Calculated properties

Calculations on BaSrZn6In (P3m1) with SevenNet-l3i5 (machine-learned potential) yield a volume of 23.1 Å^3/atom.